Calculated properties

r²SCAN+rVV10 gives 1T-TiSe2 [P-3m1] (at 4 GPa, started as octahedral (1T)) (remark: doubtful: it includes the strain energy of another functional's geometry) an enthalpy with the R3̄m phase taken as zero of -77.21 meV/atom.